rhombohedral ordered KTa0.75Nb0.25O3 in R-3m was studied in HSE06, where its calculated band gap equals 4.79 eV.